amorphous indium gallium oxide with an atomic In:Ga ratio of 1:2, In atom (bonded to 5 O at 2.06 to 2.60 Å), defect-free, quenched sample 4 by r²SCAN with semicore states (remark: such values missed their lab check, which had only other elements; a learned potential made the glass) → quadrupole coupling C_Q of ¹¹⁵In -220 MHz
amorphous InGaZnO4, In atom (bonded to 5 O; to 6 O without the defect; 2.13 Å from the defect) at an O vacancy (charge +2; the missing O was bonded to 3 In; nearest metals In at 2.1 Å, In at 2.2 Å, In at 2.4 Å, Ga at 3.2 Å and In at 3.3 Å) by HSE06 on r²SCAN geometries (remark: such values missed their lab check, which had only other elements; a learned potential made the glass) → quadrupole coupling C_Q of ¹¹⁵In -183 MHz
amorphous indium gallium oxide with an atomic In:Ga ratio of 1:5, In atom (bonded to 5 O; 3.21 Å from the defect) at an O vacancy with one H 2.2 Å away (charge -1; as H on metal; the missing O was bonded to 3 Ga; the metals nearest to the vacant site are Ga at 1.5 Å, Ga at 1.6 Å, Ga at 2.2 Å, In at 3.2 Å and Ga at 3.4 Å) by HSE06 on r²SCAN geometries (remark: such values missed their lab check, which had only other elements; a learned potential made the glass; metals trap two of the electrons, and in HSE06 such forms are almost never as stable as charge +1; the sign means little, as η is near 1) → quadrupole coupling C_Q of ¹¹⁵In -284 MHz
non-crystalline In–Ga–Zn oxide with [In]:[Ga]:[Zn] = 1:4:1, In atom (with a share of the trapped electrons; neighbours O at 2.07, 2.10, 2.11 and 2.21 Å; nearest metal Ga at 2.61 Å; 4.79 Å from the defect) at interstitial H (charge -1; as a hydroxyl; nearest metals Ga at 2.5 Å, Ga at 2.6 Å, In at 2.8 Å, Ga at 2.8 Å and Ga at 3.6 Å) by DFT-r2SCAN (remark: such values missed their lab check, which had only other elements; a learned potential made the glass; metals trap two of the electrons, and in HSE06 such forms are almost never as stable as charge +1) → quadrupole coupling C_Q of ¹¹⁵In 257 MHz, field-gradient asymmetry η 0.53